Simulation summary

Ge–Ge bond cleavage by water in the Ge cluster model GeH2(GeH3)-GeH3 in the aqueous phase, no additional explicit waters, 1 M etchant, direct pathway without adduct formation by ωB97M-V/SMD//B3LYP-D4 (remark: this method missed its lab check; ωB97M-V's barriers for Ge and SiGe are far above those from measured etch rates) → Gibbs free energy of activation ΔG‡ at 25 °C for the greatest climb from the reactants or any previously reached minimum 197.8 kJ/mol, log10 k (Eyring, per bond, k in s⁻¹, 25 °C, pure water) -21.9
AlCl2(H2O)-AsH2 + Br2 reaction in water (Al–As bond oxidation, cluster model of AlAs), explicit solvation by 3 extra waters, 1 molar etchant, oxidation in more than one elementary step by LC-ωPBE-D3(BJ)/SMD//B3LYP-D4 (remark: this method missed its lab check; rough, as its top isn't a saddle; the metal has fewer neighbors than in many solids, so may react far more easily than its film; the metal may hold too few waters; ωB97M-V's barriers on metals are below measured ones) → Gibbs free energy of activation ΔG‡ at 25 °C for the greatest climb from the reactants or any previously reached minimum 11.1 kJ/mol, log10 of the pseudo-first-order Eyring rate constant per bond in s⁻¹ at 25 °C and 1 mol/L etchant 10.8